Q: What does r²SCAN+rVV10 give for YSe3 in C2?
A: The slope of Eg versus pressure is -91.3 meV/GPa, the calculated band gap volume deformation potential is 3.08 eV and the bulk modulus (K) is 33.7 GPa.